Calculated properties

a free-standing (011) slab of polar orthorhombic (Pca21) Hf0.5Zr0.5O2 with 8 cation layers (polar axis c, Hf and Zr in alternate planes, at -3% biaxial strain, bare, faces named by its polarization as cut) was studied in r2SCAN+rVV10 (remark: not checked against measurements; the film left that phase as it relaxed, and what it became depends on the search), where its cation Bader charge averaged over cation layer 1 (layer 1 at the positive polar face) equals 2.61 e, its cation Bader charge averaged over cation layer 2 (layer 1 at the positive polar face) equals 2.64 e, its cation Bader charge averaged over cation layer 3 (layer 1 at the positive polar face) equals 2.65 e, its cation Bader charge averaged over cation layer 4 (layer 1 at the positive polar face) equals 2.66 e, its cation Bader charge averaged over cation layer 5 (layer 1 at the positive polar face) equals 2.65 e and its cation Bader charge averaged over cation layer 6 (layer 1 at the positive polar face) equals 2.65 e.
a free-standing (010) slab of polar orthorhombic (Pca21) ZrO2 with 6 cation layers (polar axis: c, surface substitution: O by NH, 1 per face, cell area: 27 Å²) was studied in r2SCAN+rVV10 (remark: not checked against measurements), where its average cation Bader charge in cation layer 1 from the surface (averaged over both surfaces) equals 2.57 e, its average cation Bader charge in cation layer 2 from the surface (averaged over both surfaces) equals 2.67 e and its average cation Bader charge in cation layer 3 from the surface (averaged over both surfaces) equals 2.68 e.
Within r2SCAN+rVV10, a free-standing (011) slab of polar orthorhombic (Pca21) HfO2 with 8 cation layers (bulk P along [001], NH3 surface density of 1 per 37 Å² on each of the two faces) (remark: not checked against measurements; it may have no barrier to the lower form; only metastable) is found to have a cation Bader charge averaged over cation layer 1 (layer 1 at the positive polar face) of 2.59 e, a cation Bader charge averaged over cation layer 2 (layer 1 at the positive polar face) of 2.66 e, a cation Bader charge averaged over cation layer 3 (layer 1 at the positive polar face) of 2.65 e, a cation Bader charge averaged over cation layer 4 (layer 1 at the positive polar face) of 2.66 e, a cation Bader charge averaged over cation layer 5 (layer 1 at the positive polar face) of 2.66 e and a cation Bader charge averaged over cation layer 6 (layer 1 at the positive polar face) of 2.66 e.
a free-standing (001) film of 6 cation layers cut from anatase (I41/amd) TiO2 (2×2 cell, with 3 HCl taken up on each face per 57 Å² cell) was studied in r2SCAN+rVV10 (remark: not checked against measurements; sensitive to the arrangement of H), where its average net cation charge from Bader analysis in cation layer 1, counted from the termination with the higher vacuum level equals 2.30 e, its average net cation charge from Bader analysis in cation layer 2, counted from the termination with the higher vacuum level equals 2.36 e, its average net cation charge from Bader analysis in cation layer 3, counted from the termination with the higher vacuum level equals 2.36 e, its average net cation charge from Bader analysis in cation layer 4, counted from the termination with the higher vacuum level equals 2.36 e, its average net cation charge from Bader analysis in cation layer 5, counted from the termination with the higher vacuum level equals 2.36 e and its average net cation charge from Bader analysis in cation layer 6, counted from the termination with the higher vacuum level equals 2.30 e.
a (11-20) slab in vacuum with 10 cation layers cleaved from bulk wurtzite GaN (space group P6_3mc) (adsorbate density 3 HF/29 Å² on each face) was studied in r2SCAN+rVV10 (remark: not checked against measurements; some molecules are loosely bound and turn easily; sensitive to the arrangement of H), where its average net cation charge from Bader analysis in cation layer 1, counted from the termination with the higher vacuum level equals 1.78 e, its average net cation charge from Bader analysis in cation layer 2, counted from the termination with the higher vacuum level equals 1.64 e, its average net cation charge from Bader analysis in cation layer 3, counted from the termination with the higher vacuum level equals 1.62 e, its average net cation charge from Bader analysis in cation layer 4, counted from the termination with the higher vacuum level equals 1.62 e, its average net cation charge from Bader analysis in cation layer 5, counted from the termination with the higher vacuum level equals 1.62 e and its average net cation charge from Bader analysis in cation layer 6, counted from the termination with the higher vacuum level equals 1.62 e.